Simulation summary

formula, symmetry, case, theory, result, experimental value
Mn2CoAs3, "P6_3/mmc, #194", -, DFT-r2SCAN, magnetic moment 1.36 μB/atom, -
Ru3IrTe6Se2, "R-3, #148", -, DFT-r2SCAN, formation energy per atom -0.35 eV/atom, -
AgCd4Sc(BF4)4F12, "P-1, #2", -, HSEsol, formation energy per atom -2.54 eV/atom, -
Bi5NiPd10Te7, "P3m1, #156", -, DFT-r2SCAN, largest local moment 0.65 μB; Js 0.00 T; magnitude of the spin polarisation P at the Fermi energy 0.00 %; energy by which FM order is favored over the best competing order -5 meV per magnetic atom, -
ZrAl2Si, "I4/mmm, #139", -, DFT-r2SCAN, V/N 16.7 Å^3/atom, -
yttrium borate, "R-3c, #167", -, DFT-PBEsol, density 4.18 g/cm³; signed distance to the hull of all other phases (positive above) 67 meV/atom, -
Mn2SnO6, "Pbcn, #60", -, DFT-r2SCAN, formation energy per atom -1.92 eV/atom, -
copper metasilicate, "Pmma, #51", -, r2SCAN+U+rVV10, interlayer sliding barrier 13.11 meV/Å^2; energy barrier for interlayer sliding at the more resistant gap if two exist 13.11 meV/Å^2, -
CuMn2AlO6, "P-1, #2", -, r2SCAN+U, calculated E_gap 1.32 eV, -
Sc2BiTe, "Pbcm, #57", -, r2SCAN+rVV10, formation energy per atom -1.12 eV/atom, -
NiIn8Se6, "Pnnm, #58", "(101) face, spin-restricted", r2SCAN+rVV10, γ_surf 0.51 J m-2, -
γ-indium(III) selenide, -, -, DFT-HSE06, calculated E_gap 1.95 eV, "band gap = 2.0 eV (γ, approximate)"
CsGaTe2, "I-42d, #122", -, r2SCAN+rVV10, shear modulus G 11 GPa; E 28 GPa, -
Ba2BeSiO2N2, "Cmc2_1, #36", (010) face, band alignment in G0W0 (on r2SCAN's bands), G0W0 ionization potential of the most stable surface 2.43 eV; electron affinity from one-shot GW -1.99 eV, -
ThZnAsN, "P4/nmm, #129", -, r2SCANh, calculated E_gap 1.18 eV, -
LiGdMg2Mo6O16, "P3m1, #156", -, r2SCAN+U, formation energy per atom -2.30 eV/atom, -
BaDyCuTe3, Cmcm, -, r2SCAN+rVV10, B0 43 GPa, -
Ta6V13WS38, "P-3, #147", -, DFT-r2SCAN, V/N 19.1 Å^3/atom, -
LaPt4Hg, "F-43m, #216", (210) face, DFT-r2SCAN, γ_surf 1.54 J m-2, -
ordered Na1.5Li1.5Sb, "P-3m1, #164", -, HSE06 with spin-orbit coupling, calculated E_gap 1.20 eV, -
MgFeIr2, "P4/mmm, #123", -, DFT-r2SCAN, V/N 14.1 Å^3/atom, -
Mn2Ga3, "P4/m, #83", -, DFT-r2SCAN, V/N 14.4 Å^3/atom, -
TlIn3P4, "P-43m, #215", -, r2SCAN+rVV10, formation energy per atom -0.22 eV/atom, -
Nb11WSi11B, "Amm2, #38", (001) face, DFT-r2SCAN, γ_surf 1.74 J m-2, -